Computed values

With r²SCAN+rVV10 with HSE06 band edges, we obtain for a Cl dopant on an O site in anhydrous calcium tartrate in C2/c (Wyckoff site 8f, x = 0.1, y = 0.46, z = 0.8) an emission width at 300 K (hole capture at charge 0) of 1.02 eV.

Calculations on a (100) slab of Ba₁₉In₉N₉ in C2/m (outermost layer 2 Ba, subsurface N) with r²SCAN+rVV10 yield a work function of 2.47 eV.